Calculated properties

## Ba₂AgSb [Fm-3m], Te-for-Sb substitution
r²SCAN+rVV10 with HSE06 band edges results
transition level above valence band (+1/0): 0.47 eV
transition level below conduction band (+1/0): 0.00 eV

## wakefieldite (YVO₄), Mo-for-vanadium substitution
HSE06 results
remark: further charges may be stable
emission width at 300 K (hole capture at charge 0): 0.81 eV

## InGaO₃ [R-3], (10-11) surface, O-terminated, with Ga beneath, from the bulk band edges
r2SCAN results
electron affinity: 5.76 eV

## Sr₃Ga₄ [Immm], (0 1 3) surface, terminated by a half layer of Sr, with Ga beneath
r2SCAN results
outer atoms move out from slab middle (Sr): -0.23 Å

## Na₂Ba₂UO₂S₄ [P-1], N-for-S substitution, Wyckoff position 2i (0.1, 0.2, 0.62)
r²SCAN with HSE06 band edges results
unpaired electrons (charge +1): 2
unpaired electrons (charge 0): 1
unpaired electrons (charge -1): 0.00

## CoNb₄S₈ [P6₃/mmc], (10-11) surface, terminated by 2 S, with 4 Nb beneath
r2SCAN results
work function: 4.39 eV

## V₆MoMn [P4/mmm], (1 0 1) surface, terminated by 2 V, with 2 V and MoMn beneath
r2SCAN results
work function: 3.66 eV

## CdSe [P6₃mc], Y-for-Cd substitution, position 2a, x/a = 0, y/b = 0, z/c = 0
DD-RSH-CAM results
transition level above valence band (+1/0): 2.04 eV
transition level below conduction band (+1/0): 0.02 eV